DFT results

Formula & Space group & Case & Method & Result & expt. \\
\hline
SnInAu & P3m1 & (11$\bar{2}$0) face, 7.5 Å thick film & PET-OMAD-S (machine-learned potential) & surface formation energy 0.59 J m-2 & - \\
SnZnCdO$_{4}$ & Pmma & tin-site antimony, 1 in every 4 substituted & PET-OMat-S (machine-learned potential) & energy of substitution 1.01 eV & - \\
SnBi$_{2}$PbO$_{6}$ & R3 & - & DFT (LDA) & lattice parameter a 5.969 Å & - \\
Ga$_{2}$BiLaO$_{6}$ & R3 & neutral bismuth-on-gallium antisite (site 1 of 2), 30-atom supercell, referenced to the pure elements & DFT-PBE & ΔE$_{f}$ 3.50 eV & - \\
half-Heusler CoTiSb & F$\bar{4}$3m & (110) face, 6.2 Å thick film & PET-OMat-S (machine-learned potential) & surface formation energy 1.73 J m-2 & - \\
Pt3NiSi4 & P21/m & (010) surface, 8.8 Å film & DFT (r2SCAN) & mean nearest-neighbor separation 2.328 Å; height difference between the highest and lowest nuclei in the film 7.148 Å; minimum atomic pair distance r$_{min}$ 2.210 Å & - \\
bcc K & - & (110) face, 7.4 Å thick film & MACE-MPA-0 (machine-learned potential) & surface formation energy 0.06 J m-2 & K (bcc, Im-3m): mean surface energy = 0.149 J/m² \\
Al$_{4}$Ni$_{3}$Co & Im$\bar{3}$m & - & DFT-PBE & near-Fermi-level density of states (DOS, window half-width ≈ 0.4 eV) 0.481 states/eV per atom; spin polarization near E$_{F}$ -13.46 %; largest single-site spin moment (m$_{max}$) 0.809 Bohr magnetons & - \\